Computed values

Q: What does RPBE give for S at the W Σ3 (112) symmetric tilt GB with [1-10] tilt axis (bcc) (one solute atom per 0.74 nm²) (remark: the same calculation in r2SCAN missed its lab check)?
A: The E_seg,min (from a bulk W substitutional site, negative if bound) is -0.56 eV.